DFT results

- CHNCH on Al/Co-terminated CoAl(110): rev-vdW-DF2 Bader charge on the adsorbate (net) -1.72 e, Δφ on adsorption at 0.91 nm² per adsorbate -0.33 eV, highest adsorbate normal-mode frequency (harmonic approximation) 3006 cm-1
- adsorption structure of TiBr₄ on bare, non-hydroxylated α-Al₂O₃(0001), molecular adsorption, coverage 0.73 nm⁻²: r2SCAN+rVV10 (remark: partly dissociated, with a bond stretched by over 18%) Bader charge on the adsorbate (net, positive for electron loss) -0.45 e, adsorption-induced change in vacuum level, ΔE_vac 0.52 eV
- tBuOH adsorbed on hydroxylated monoclinic HfO2(-111), with 2.3 terminal OH and 2.3 bridging OH per nm², molecular adsorption, coverage 0.76 nm⁻²: r2SCAN+rVV10 Bader charge on the adsorbate (net, positive for electron loss) 0.02 e, adsorption-induced change in vacuum level, ΔE_vac -0.54 eV
- COOH on Mo(110) with 5.3 preadsorbed Br atoms per nm², 1.12 nm² surface supercell: rev-vdW-DF2 (remark: the layer rearranges into a higher form than its reference, and a lower one may exist) Bader charge on the adsorbate (net) -1.04 e, adsorbate-induced work function change 0.00 eV, highest adsorbate normal-mode frequency (harmonic approximation) 3593 cm-1
- GeH4 adsorbed on a free monolayer of WSe2, coverage 0.66 per nm², intact: r2SCAN+rVV10 Bader charge on the adsorbate (net, positive for electron loss) 0.00 e, adsorption-induced change in vacuum level, ΔE_vac -0.02 eV
- monatomic molybdenum adsorbed on the Si-terminated (112) facet of tetragonal-phase MoSi₂ after adsorption of 12.1 oxygen atoms per square nanometer, 1.24 nm² surface supercell: rev-vdW-DF2 (remark: the surface itself rearranges; the layer rearranges into a higher form than its reference, and a lower one may exist; an adsorbed atom has sunk below the surface; the layer has a lower arrangement that the search missed; may include a further rebuilding of the surface) Bader charge on the adsorbate (net) 0.58 e, adsorbate-induced work function change -0.02 eV, highest adsorbate normal-mode frequency (harmonic approximation) 253 cm-1
- NH₃ on hydroxylated wurtzite ZnO (101̄0) with 3.0 on-top OH, 3.0 bridging OH and 3.0 co-adsorbed H₂O molecules per nm², molecular adsorption, coverage 0.75 nm⁻²: r2SCAN+rVV10 Bader charge on the adsorbate (net, positive for electron loss) 0.07 e, adsorption-induced change in vacuum level, ΔE_vac -0.25 eV
- atomic S adsorbed on β-Si₃N₄(0001) with 6.0 NH₂ and 6.0 NH per nm², areal density of adsorbates: 0.67 nm⁻²: r2SCAN+rVV10 (remark: at best metastable, as a reacted form is lower in r2SCAN+rVV10) Bader charge on the adsorbate (net, positive for electron loss) -0.31 e, adsorption-induced change in vacuum level, ΔE_vac 0.89 eV, absolute Hirshfeld spin moment of the adsorbate 0.00 Bohr magnetons